Computed values

| compound | symmetry | theory | result |
|---|---|---|---|
| triclinic C24H16HgMn2N4S6Sb2 | P-1 | r2SCAN+rVV10 | N 2p PDOS per atom integrated over occupied states 3.3; DOS-weighted average of E − E_VBM over occupied N 2p states -5.65 eV; H 1s PDOS per atom integrated over occupied states 0.6; DOS-weighted average of E − E_VBM over occupied H 1s states -7.28 eV; Mn 3d PDOS per atom integrated over occupied states 5.3; DOS-weighted average of E − E_VBM over occupied Mn 3d states -2.30 eV |
| Rb3PrAc2Se6 | C2/m | r2SCAN+rVV10 | Rb 4p PDOS per atom integrated over occupied states 6.0; DOS-weighted average of E − E_VBM over occupied Rb 4p states -10.03 eV; Pr 5d PDOS per atom integrated over occupied states 1.7; Ac 6d PDOS per atom integrated over occupied states 1.8; Ac 5f PDOS per atom integrated over occupied states 0.5; DOS-weighted average of E − E_VBM over occupied Ac 5f states -1.87 eV |
| triclinic C18H17ClO2S | P-1 | r2SCAN+rVV10 | C 2p PDOS per atom integrated over occupied states 2.8; DOS-weighted average of E − E_VBM over occupied C 2p states -5.03 eV; H 1s PDOS per atom integrated over occupied states 0.7; DOS-weighted average of E − E_VBM over occupied H 1s states -5.40 eV; O 2p PDOS per atom integrated over occupied states 4.5; DOS-weighted average of E − E_VBM over occupied O 2p states -4.34 eV |
| orthorhombic VRhP | Pnma | r2SCAN | V 3d PDOS per atom integrated over occupied states 3.9; DOS-weighted average of E − E_VBM over occupied V 3d states -1.88 eV; Rh 4d PDOS per atom integrated over occupied states 8.2; DOS-weighted average of E − E_VBM over occupied Rh 4d states -3.74 eV; P 3p PDOS per atom integrated over occupied states 3.6; DOS-weighted average of E − E_VBM over occupied P 3p states -5.40 eV |